Calculated properties

[vdW-DF-cx] tetragonal intermetallic Rh3CuAl2 (space group P4/mmm): density of states within about 0.4 eV of the Fermi level = 0.592 states/eV per atom
[OFR2] trigonal intermetallic HfPdIn (space group P31m): density of states within about 0.4 eV of the Fermi level = 0.463 states/eV per atom
[DFT-LDA] Pt4S3Se5 (space group Pm): density of states within about 0.4 eV of the Fermi level = 0.170 states/eV per atom
[hybrid DFT (HSE06)] monoclinic Mo2Nb2CN3 (space group P2/m), oxygen on the nitrogen site (site 2 of 3), sublattice concentration 1/12: density of states within about 0.4 eV of the Fermi level = 0.222 states/eV per atom
[HSE12] trigonal ordered Sr0.25Ca0.75Cu (space group P3m1), palladium on the copper site (site 2 of 4), sublattice concentration 1/16: density of states within about 0.4 eV of the Fermi level = 0.475 states/eV per atom
[DFT (r2SCAN)] monoclinic intermetallic Fe2CoNi (space group Cm), neutral nickel vacancy, supercell of 36 atoms (remark: doubtful: the cells may differ in a second way, such as a distortion that only some of them made, so their differences needn't come from the stated change): density of states within about 0.4 eV of the Fermi level = 0.782 states/eV per atom, spin polarisation near the Fermi level = -63.81 %, net spin moment of the cell = 72.75 μB
[vdW-DF2] spinel VMg2O4: density of states within about 0.4 eV of the Fermi level = 0.366 states/eV per atom, spin polarisation near the Fermi level = 99.99 %, largest spin moment on one atom = 0.956 μB
[DFT (PBEsol)] B20 PtAl (space group P213), Zn substituting for Pt, 1 in 16: density of states within about 0.4 eV of the Fermi level = 0.136 states/eV per atom